| Crystal | Symmetry | Method | net magnetic moment μ [Bohr magnetons per atom] |
|---|---|---|---|
| CrLaTeO6 | P-31m | HSE03 | 0.23 |